Simulation summary

When RbWO(P2O7) (space group P21/c) (at 300 K) is calculated with r²SCAN+U, the lattice thermal conductivity (a) is 1.4 W/(m K), the lattice thermal conductivity (b) is 0.92 W/(m K) and the lattice thermal conductivity (c) is 0.80 W/(m K).
When Cs3(B12H12)Br (space group R-3m, rhombohedral) (at a temperature of 300 K) is calculated with r2SCAN, the lattice thermal conductivity is 0.55 W/(m K), the isotopically pure lattice thermal conductivity is 0.56 W/(m K), the lattice thermal conductivity in 100 nm grains is 0.48 W/(m K) and the lattice thermal diffusivity is 0.42 mm²/s.
We ran r2SCAN on AgSc(SeO4)2 (space group C2/m, monoclinic) (at a temperature of 300 K) and found that its lattice thermal conductivity (a) is 1.3 W/(m K), its lattice thermal conductivity (b) is 1.9 W/(m K) and its lattice thermal conductivity (c) is 0.88 W/(m K).
We ran r2SCAN on BaMo2O5(SeO3)2 (space group Cmc21, orthorhombic) (at a temperature of 300 K) and found that its lattice thermal conductivity is 1.2 W/(m K), its isotopically pure lattice thermal conductivity is 1.2 W/(m K), its lattice thermal conductivity in 100 nm grains is 1.1 W/(m K), its lattice thermal diffusivity is 0.58 mm²/s and its heat capacity weighted anharmonic linewidth percent of frequency is 4.0.